At the OFR2 level, the Pt-Zn compound PtZn3 [Pmmn, no. 59] (remark: doubtful: it includes the strain energy of another functional's geometry) shows a formation energy of -0.4 eV per atom. According to HSE06, HgZn2O3 [Fdd2] (remark: doubtful: it includes the strain energy of another functional's geometry) has a formation energy of -1.0 eV per atom.